DFT results

r²SCAN gives Y$_{12}$Co$_6$Ag intermetallic (Im-3, no. 204) a field gradient Vzz (Ag) of 0.00 ×10²¹ V/m².
r²SCAN+U predicts that the manganese chromium oxide MnCr$_3$O$_8$ (Cmc2$_1$, no. 36) has a field gradient Vzz (Mn) of -1.47 ×10²¹ V/m², a field gradient's asymmetry (Mn) of 0.49, a quadrupole coupling size (Mn) of 11.7 MHz and a highest NQR line (Mn) of 3.37 MHz.
r²SCAN gives VNiPt intermetallic (Pmmm, no. 47) a field gradient Vzz (Ni) of 2.87 ×10²¹ V/m², a field gradient's asymmetry (Ni) of 0.81, a quadrupole coupling size (Ni) of 11.2 MHz and a highest NQR line (Ni) of 6.20 MHz.
r²SCAN+rVV10 predicts that CdSb2 (P43212) has a field gradient Vzz (Cd) of -3.04 ×10²¹ V/m² and a field gradient's asymmetry (Cd) of 0.73.
r²SCAN gives ScCu$_2$Ga$_2$ intermetallic (Immm, no. 71) a field gradient Vzz (Sc) of -2.85 ×10²¹ V/m², a field gradient's asymmetry (Sc) of 0.04, a quadrupole coupling size (Sc) of 15.2 MHz, a highest NQR line (Sc) of 3.25 MHz, a field gradient Vzz (Cu) of 1.79 ×10²¹ V/m² and a field gradient's asymmetry (Cu) of 0.26.
r²SCAN+U+rVV10 gives the cesium chromium iodide Cs$_3$Cr$_2$I$_9$ (P6$_3$/mmc, no. 194) a field gradient Vzz (Cr) of -0.10 ×10²¹ V/m², a field gradient's asymmetry (Cr) of 0.24, a quadrupole coupling size (Cr) of 0.361 MHz and a highest NQR line (Cr) of 0.182 MHz.
r²SCAN gives the titanium rhodium silicide Ti$_3$RhSi$_3$ (Cmcm, no. 63) a field gradient Vzz (Rh) of 4.00 ×10²¹ V/m² and a field gradient's asymmetry (Rh) of 0.87.
r²SCAN gives RhSbSe$_3$ (Pnma, no. 62) a field gradient Vzz (Rh) of 2.31 ×10²¹ V/m², a field gradient's asymmetry (Rh) of 0.83, a field gradient Vzz (Sb) of -22.5 ×10²¹ V/m², a field gradient's asymmetry (Sb) of 0.15, a quadrupole coupling size (Sb) of 295 MHz and a highest NQR line (Sb) of 88.1 MHz.